{"compound": "BaMg2S3", "space_group": "Immm, no. 71", "system": "temperature: 1200", "method": "PET-MAD, by classical dynamics", "mean linear thermal expansion coefficient from 300 to 1200 K by molecular dynamics with a universal interatomic potential [ppm/K]": 19.0}